Calculated properties

Formula	Space group	System	Functional	Remark	Result
an adatom of Li on free-standing monolayer 2H-WSe2	-	-	r²SCAN+rVV10	depends on the cell's size; a carrier spreads over the cell; the carrier is lower when delocalised; such values missed their lab check	trap level Et − Ev (0/-) 2.06 eV; trap depth Ec − Et (0/-) -0.36 eV; vacuum-aligned ε(0/-1) -3.29 eV
θ-Al₂O₃	C2/m	F at the O position adjacent to N at the O position (FO–NO), charge-state-specific ground-state geometry	HSE06 hybrid DFT	its two charges lie on unlike sites or axes; not checked against measurements	trap level Et − Ev (+/0) 1.85 eV; d(ET − EV)/dp, +1/0 level 1 meV/GPa; pressure coefficient of the (+1/0) transition level relative to the conduction band, as depth below the CBM 44 meV/GPa
monoclinic HfO₂	-	Sr at the Hf position adjacent to a H interstitial defect (Sr_Hf–Hᵢ), net spin moment: 1 μB for charge +2, 0 μB for charge +1, metastable defect configuration for charge +1	HISS	the host itself traps this carrier about as well; this method missed its lab check	trap level Et − Ev (2+/+) 0.88 eV; trap depth Ec − Et (2+/+) 5.70 eV
MgO	-	Na at the Mg position adjacent to an O vacancy (NaMg–VO), charge-state-specific ground-state geometry	r2SCAN meta-GGA	not checked against measurements	trap level Et − Ev (0/-) 3.75 eV; d(ET − EV)/dp, 0/-1 level 9 meV/GPa; pressure coefficient of the (0/-1) transition level relative to the conduction band, as depth below the CBM 52 meV/GPa
Al7BN8	Cm	As on Al's site, an ordered alloy, on the 4b site with 4 N neighbours at a mean 1.90 Å	HSE06 hybrid DFT	the host's gap may be too narrow	trap level Et − Ev (2+/0) 3.13 eV; trap depth Ec − Et (2+/0) 1.92 eV; trap level Et − Ev (0/2-) 4.23 eV; trap depth Ec − Et (0/2-) 0.83 eV
BN	F-43m	interstitial Cr	r²SCAN with HSE06 band edges	a lower state may be missing; less sure for a partly filled d or f shell; the host's gap may be too narrow	trap level Et − Ev (+/0) 3.04 eV; trap depth Ec − Et (+/0) 2.75 eV
a vacancy of S beside a vacancy of S across the layer in free-standing monolayer 2H-MoS2	-	-	HSE06 hybrid DFT	such values missed their lab check	trap level Et − Ev (+/0) -0.10 eV; trap depth Ec − Et (+/0) 2.32 eV; vacuum-aligned ε(+1/0) -6.48 eV; trap level Et − Ev (0/-) 1.73 eV; trap depth Ec − Et (0/-) 0.49 eV; vacuum-aligned ε(0/-1) -4.65 eV
F_Se defect in a free-standing 1T-PtSe₂ monolayer	-	-	HSE06 hybrid DFT	such values missed their lab check	trap level Et − Ev (+/0) 0.74 eV; trap depth Ec − Et (+/0) 1.24 eV; vacuum-aligned ε(+1/0) -5.40 eV; trap level Et − Ev (0/-) 1.70 eV; trap depth Ec − Et (0/-) 0.28 eV; vacuum-aligned ε(0/-1) -4.44 eV
ScAl₇N₈	Cm	W at the Al position (WAl), ordered compound, not a random alloy, Wyckoff site 2a, 4 × N at d_avg = 1.91 Å	HSE06 hybrid DFT	spin-orbit coupling matters here, and is left out; less sure for a partly filled d or f shell; the host's gap may be too narrow	trap level Et − Ev (3+/2+) 1.72 eV; trap depth Ec − Et (3+/2+) 3.66 eV; trap level Et − Ev (2+/+) 2.48 eV; trap depth Ec − Et (2+/+) 2.90 eV; trap level Et − Ev (+/0) 3.71 eV; trap depth Ec − Et (+/0) 1.67 eV
C	Fd-3m	Zn on C's site, in its lowest form at each charge	DD-r²SCAN	the spin is unsure	trap level Et − Ev (0/-) 2.09 eV; d(ET − EV)/dp, 0/-1 level 1 meV/GPa; pressure coefficient of the (0/-1) transition level relative to the conduction band, as depth below the CBM 4 meV/GPa
additional indium atom in the amorphous Al₃O₃N matrix	-	averaged over the lowest-energy site in each cell	PBEsol on r²SCAN geometries	not checked against measurements; a learned potential made the glass	trap level Et − Ev (3+/+) 1.31 eV
4H-SiC	P6₃mc	Hg at the Si position (HgSi), charge-state-specific ground-state geometry	HSE06 hybrid DFT	not checked against measurements	trap level Et − Ev (0/-) 1.16 eV; d(ET − EV)/dp, 0/-1 level 4 meV/GPa; pressure coefficient of the (0/-1) transition level relative to the conduction band, as depth below the CBM -1 meV/GPa
single Si-for-N substitution at an inner site of unsupported monolayer WSi₂N₄	-	-	r²SCAN+rVV10	the same atoms are lower as another defect; such values missed their lab check	trap level Et − Ev (0/-) 0.44 eV; trap depth Ec − Et (0/-) 1.80 eV; vacuum-aligned ε(0/-1) -4.77 eV
romarchite (SnO)	-	W at the Sn position (WSn)	DD-RSH-CAM	an unsure finite-size correction; spin-orbit coupling matters here, and is left out; less sure for a partly filled d or f shell; the host's gap may be too wide; this method missed its lab check	trap level Et − Ev (2+/+) 0.38 eV; trap depth Ec − Et (2+/+) 0.12 eV
HfZrO₄	Pc	Hf vacancy (VHf), ordered alloy, ground-state structure in each charge state	r2SCAN meta-GGA	not checked against measurements	trap level Et − Ev (2-/4-) 1.08 eV; d(ET − EV)/dp, -2/-4 level 16 meV/GPa; pressure coefficient of the (-2/-4) transition level relative to the conduction band, as depth below the CBM -3 meV/GPa
isolated In adatom on an unsupported InSe monolayer	-	-	r²SCAN+rVV10	depends on the cell's size; such values missed their lab check	trap level Et − Ev (0/-) 2.25 eV; trap depth Ec − Et (0/-) -0.18 eV; vacuum-aligned ε(0/-1) -4.02 eV
fluorite CaF₂	-	W at the Ca position (WCa)	G0W0@r²SCAN + r²SCAN relaxation energies	spin-orbit coupling matters here, and is left out; less sure for a partly filled d or f shell; an unsure finite-size correction; the carriers may be the host's own; a charge may not be stable; the host's gap may be too narrow; not converged with the cell's size; not checked against measurements	trap level Et − Ev (4+/3+) 2.69 eV
additional calcium atom in the amorphous SiO₂ matrix	-	averaged over the lowest-energy site in each cell	PBEsol on r²SCAN geometries	not checked against measurements; a learned potential made the glass	trap level Et − Ev (2+/0) 3.43 eV
2H-WS₂	-	As at the W position (AsW)	G0W0@r²SCAN + r²SCAN+rVV10 relaxation energies	not converged with the cell's size; not checked against measurements	trap level Et − Ev (0/-) 0.44 eV
bixbyite In₂O₃	-	P interstitial defect (Pᵢ)	r²SCAN with HSE06 band edges + a hydrogenic model with r²SCAN's band mass	a lower state may be missing; the host's gap may be too narrow	trap level Et − Ev (2+/+) 2.50 eV; trap depth Ec − Et (2+/+) 0.10 eV; trap level Et − Ev (+/0) 2.58 eV; trap depth Ec − Et (+/0) 0.03 eV
an extra Co atom in amorphous GeSe2	-	mean over cells' lowest sites	PBEsol on r²SCAN geometries	not checked against measurements; a learned potential made the glass; the guest binds to a flaw of the glass in some cells; inside a band	trap level Et − Ev (2+/+) -0.35 eV
Pb₂ZrTiO₆	R3m	Mo interstitial defect (Moᵢ)	HSE06 hybrid DFT	a lower state may be missing; less sure for a partly filled d or f shell; the host's gap is unsure; this method missed its lab check	trap level Et − Ev (+/0) 3.15 eV; trap depth Ec − Et (+/0) 0.78 eV
O_i in a-InGaZnO₄ (quench rate 3 K/ps)	-	peroxide-type site, coordination in charge state 0: O_a (Ga 2.02 Å, In 2.22 Å), O_b (In 2.16 Å, In 2.24 Å)	HSE06 hybrid DFT	a learned potential made the glass; not checked against measurements, and a related check on crystals missed; one site in one model	trap level Et − Ev (0/2-) 1.70 eV
Sb on Sn's site in free-standing monolayer SnS (puckered)	-	-	r²SCAN+rVV10	an unsure charge correction; such values missed their lab check	trap level Et − Ev (-/2-) 2.31 eV; trap depth Ec − Et (-/2-) -0.44 eV; vacuum-aligned ε(-1/-2) -2.65 eV